1. bulk GaP (F-43m) in which 3.12% of the gallium sites are occupied by zinc (impurity density 7.7×10²⁰ cm⁻³), neutral dopants arranged periodically, fixed undoped r2SCAN cell, without spin-orbit interaction: HSE06 on r2SCAN geometries (remark: this method missed its lab check) optical effective mass of the holes 0.452 m_e, unscreened plasma energy 1.53 eV